First-principles data

Bi₂InK₃ (No. 72) / r²SCAN shifted to the HSE06 gap+SOC / computed onset above band gap: 0.00 eV / onset of direct absorption at 10 per μm: 1.10 eV / direct absorption at 589 nm: 24 per μm / efficiency of an ideal solar cell 0.5 μm thick by direct absorption: 3.5 %
RbCaScCl6 (P-31c) / r²SCAN+rVV10 shifted to the HSE06 gap / refractive index at long wavelengths: 1.64 / electronic permittivity: 2.68 / refractive index at 589 nm: 1.66 / birefringence at long wavelengths: 0.011 / birefringence at 589 nm: 0.012 / Abbe number: 38
CuPt₃Ca₃As₄ (No. 47) / DFT (r2SCAN) / states at the Fermi level: 0.23 per eV per atom
CuLuEuS₃ (No. 63) / DFT (r2SCAN) / energy of formation: -1.90 eV per atom
Ni₂TlSbO₆ (No. 146) / r²SCAN+U / energy above hull: 10 meV/atom / density: 7.83 g/cm³ / formation energy with spin-orbit coupling: -1.292 eV/atom
Zn₄VZr (No. 216) / DFT (r2SCAN) / elastic constant (C11): 207 GPa / elastic constant (C12): 69.9 GPa / elastic constant (C44): 70.9 GPa
C₃₂H₃₀Ag₂N₄O₈ (No. 2) / r²SCAN+rVV10 / electrons per atom (filled shells, Ag 4d): 9.8 / band centre from the valence band top (filled shells, Ag 4d): -2.03 eV / electrons per atom (filled shells, C 2p): 2.6 / band centre from the valence band top (filled shells, C 2p): -5.47 eV / electrons per atom (filled shells, O 2p): 4.9 / band centre from the valence band top (filled shells, O 2p): -3.51 eV
SnCu₄Sc (No. 216) / DFT (r2SCAN) / states at the Fermi level: 0.64 per eV per atom
HfMnBa₂Te₅ (No. 36) / r²SCAN+rVV10 shifted to the HSE06 gap / computed onset above band gap: 0.36 eV / onset of direct absorption at 10 per μm: 2.10 eV / direct absorption at 589 nm: 10 per μm / efficiency of an ideal solar cell 0.5 μm thick by direct absorption: 19.6 %
V6W2Al (C2/m) / DFT (r2SCAN) / plasma frequency: 2.65 eV / rms Fermi velocity: 1.91 ×10⁵ m/s / resistivity times mean free path: 14.6 ×10⁻¹⁶ Ω m² / lowest plasma frequency: 2.46 eV / highest plasma frequency: 2.81 eV / resistivity times mean free path along best axis: 13.4 ×10⁻¹⁶ Ω m²
HgKCs₂Cl₅ (No. 36) / r²SCAN+rVV10 / electrons per atom (filled shells, Cl 3p): 5.7 / band centre from the valence band top (filled shells, Cl 3p): -0.98 eV
GdMo4C4 (I4/m) / DFT (r2SCAN) / states at the Fermi level: 0.51 per eV per atom